First-principles data

formula, space group, theory, net magnetic moment [μB/atom]
BiI2Cl, No. 71, r²SCAN+rVV10, 0.00
LiAsTe2, No. 9, DFT-r2SCAN, 0.00